Calculated properties

At the r2SCAN, for the best-conducting or the mean polarisation level, NiSbTi [F-43m, no. 216] shows an energy of the lowest plasmon for the best-conducting or the mean polarisation of 15.93 eV.
At the r2SCAN+rVV10, for the best-conducting or the mean polarisation level, BiCaLiTe [P4/nmm, no. 129] shows an energy of the lowest plasmon for the best-conducting or the mean polarisation of 2.27 eV.
At the r2SCAN, for the best-conducting or the mean polarisation level, MoNbS4Tl4 [Pm, no. 6] (wavelength: 633, thickness: 10) shows an energy of the lowest plasmon for the best-conducting or the mean polarisation of 8.91 eV.
According to r2SCAN+rVV10, for the best-conducting or the mean polarisation, Pb2NbS2 [R3m] has an energy of the lowest plasmon for the best-conducting or the mean polarisation of 17.19 eV.
According to r2SCAN, for the best-conducting or the mean polarisation, Y3Au2 [P4/mbm] has an energy of the lowest plasmon for the best-conducting or the mean polarisation of 11.85 eV.
At the r2SCAN+rVV10, for the best-conducting or the mean polarisation level, BiK [P4/mmm, no. 123] shows an energy of the lowest plasmon for the best-conducting or the mean polarisation of 3.63 eV.
At the r2SCAN, for the best-conducting or the mean polarisation level, AuNaRb [Pnma, no. 62] shows an energy of the lowest plasmon for the best-conducting or the mean polarisation of 2.83 eV.
At the r2SCAN, for the best-conducting or the mean polarisation level, AgPtY2 [Fm-3m, no. 225] shows an energy of the lowest plasmon for the best-conducting or the mean polarisation of 11.71 eV.
According to r2SCAN+rVV10, for the best-conducting or the mean polarisation, thorium dicarbide [P3_121, no. 152] (wavelength: 633, thickness: 10) (remark: above a zero of ε1 at 3.18 eV that is too damped to count) has an energy of the lowest plasmon for the best-conducting or the mean polarisation of 16.19 eV.
According to r2SCAN, for the best-conducting or the mean polarisation, AsNiP [P2_13, no. 198] (remark: above a zero of ε1 at 0.24 eV that is too damped to count) has an energy of the lowest plasmon for the best-conducting or the mean polarisation of 21.31 eV.
At the PBEsol, for the best-conducting or the mean polarisation level, MgPtGa [F-43m] (wavelength: 633, thickness: 10) shows an energy of the lowest plasmon for the best-conducting or the mean polarisation of 13.89 eV.
According to r2SCAN+rVV10, for the best-conducting or the mean polarisation, indium bismuthide [P4/nmm, no. 129] has an energy of the lowest plasmon for the best-conducting or the mean polarisation of 11.62 eV.
According to r2SCAN, for the best-conducting or the mean polarisation, CaGa2Si2Sr [P-6m2, no. 187] (remark: above a zero of ε1 at 1.08 eV that is too damped to count) has an energy of the lowest plasmon for the best-conducting or the mean polarisation of 13.34 eV.
At the r2SCAN, for the best-conducting or the mean polarisation level, BaSrSn6 [P-6m2] shows an energy of the lowest plasmon for the best-conducting or the mean polarisation of 11.83 eV.
At the r2SCAN, for the best-conducting or the mean polarisation level, Th6SiP7 [R3] (remark: above a zero of ε1 at 0.42 eV that is too damped to count) shows an energy of the lowest plasmon for the best-conducting or the mean polarisation of 16.26 eV.
According to r2SCAN+rVV10, for the best-conducting or the mean polarisation, C2F4Ti3Zr [Pm, no. 6] has an energy of the lowest plasmon for the best-conducting or the mean polarisation of 11.21 eV.